Calculated properties

Q: What does HSE06 at r²SCAN's lattice give for the (Ca_Ga + P_N) complex in GaN (charge +1, C1 symmetry)?
A: The P–N bond length at the defect is 1.806 Å.

Q: What does r2SCAN give for P on Si's site next to Ti on Si's site in β-Si3N4 (P63/m) (charge 0, C1 symmetry)?
A: The shortest P–N bond length at the defect is 1.583 Å and the total spin moment m_spin is 1 μ_B.